Q: What does PBEsol give for MoZr2Ge2 (space group P4/mbm)?
A: The wavenumber of the lowest-lying optical phonon at the Brillouin zone centre (negative if imaginary) is 77.10 1/cm.